First-principles data

Bi replacing Cu at the Σ5 [001](310) symmetrical tilt boundary of fcc Cu (1 Bi/(0.20 nm² GB), tension ⊥ GB, T = 0 K, fixed lateral cell, 40-site bicrystal, min. width 3.6 Å, GB–GB distance 12 Å, ε vs. clean bicrystal length, tension > 0) was studied in RPBE, where its normal stress at 18% strain equals 9.6 GPa, its normal stress at 19.5% strain equals 10.0 GPa and its normal stress at 20.25% strain equals 10.1 GPa.

Within r2SCAN, the Σ3 (112)[1-10] symmetric tilt grain boundary in bcc Mo (loading along the GB normal at 0 K, no Poisson relaxation, 20-site bicrystal cell, narrowest dimension 2.7 Å, GB separation 13 Å, cutoff 450 eV, strain from clean bicrystal length L0, σ > 0 in tension) is found to have a normal stress at 18% strain of 38.3 GPa, a normal stress at 21% strain of 40.5 GPa and a normal stress at 21.75% strain of 40.6 GPa.

Within r2SCAN, interstitial P at the Σ3 (111)[1-10] symmetric tilt grain boundary in bcc W (one P atom per 0.17 nm² of boundary, pulled along its normal at 0 K with the lateral lattice held, 30-site bicrystal 4.5 Å across at its narrowest with boundaries 14 Å apart, strain counted from the clean bicrystal's length, tension positive) (remark: not fully relaxed) is found to have a normal stress at 13.5% strain of 14.3 GPa and a normal stress at 15% strain of 13.4 GPa.

Pb replacing Al at the Σ5 [001](210) symmetrical tilt boundary of fcc Al (1 Pb/(0.18 nm² GB), tension ⊥ GB, T = 0 K, fixed lateral cell, 32-site bicrystal, min. width 4.0 Å, GB–GB distance 15 Å, ε vs. clean bicrystal length, tension > 0) was studied in r2SCAN, where its normal stress at 16.5% strain equals 5.0 GPa, its normal stress at 17.25% strain equals 5.2 GPa and its normal stress at 18% strain equals 3.7 GPa.

Within PBEsol, the Σ3 (111)[1-10] symmetric tilt grain boundary in fcc Rh (pulled along its normal at 0 K with the lateral lattice held, 12-site bicrystal 2.7 Å across at its narrowest with boundaries 13 Å apart, 450 eV cutoff, strain counted from the clean bicrystal's length, tension positive) (remark: not fully relaxed) is found to have a normal stress at 15.75% strain of 27.4 GPa, a normal stress at 16.5% strain of 28.6 GPa and a normal stress at 18% strain of 22.7 GPa.

Within RPBE, the (10-12)[1-210] symmetric tilt grain boundary in hcp Ru (pulled along its normal at 0 K with the lateral lattice held, 32-site bicrystal 2.7 Å across at its narrowest with boundaries 13 Å apart, 450 eV cutoff, strain counted from the clean bicrystal's length, tension positive) is found to have a normal stress at 0% strain of -0.1 GPa, a normal stress at 3% strain of 12.3 GPa, a normal stress at 6% strain of 21.5 GPa, a normal stress at 9% strain of 28.3 GPa, a normal stress at 12% strain of 32.3 GPa and a normal stress at 15% strain of 33.2 GPa.

Within RPBE, Zr substituting for Al at the Σ9 (221)[1-10] symmetric tilt grain boundary in CsCl-type NiAl (1 Zr/(0.25 nm² GB), tension ⊥ GB, T = 0 K, fixed lateral cell, 56-site bicrystal, min. width 4.0 Å, GB–GB distance 14 Å, ε vs. clean bicrystal length, tension > 0) (remark: a lower structure of the boundary may exist) is found to have a normal stress at 18% strain of 17.0 GPa, a normal stress at 21% strain of 17.9 GPa, a normal stress at 24% strain of 18.5 GPa and a normal stress at 25.5% strain of 18.7 GPa.

Tl substituting for Au at the Σ7 (321)[-111] symmetric tilt grain boundary in fcc Au (1 Tl/(0.32 nm² GB), tension ⊥ GB, T = 0 K, fixed lateral cell, 44-site bicrystal, min. width 5.1 Å, GB–GB distance 12 Å, ε vs. clean bicrystal length, tension > 0) was studied in r2SCAN (remark: not fully relaxed; a rearranged structure's, as it has already given way in part), where its normal stress at 15% strain equals 4.4 GPa.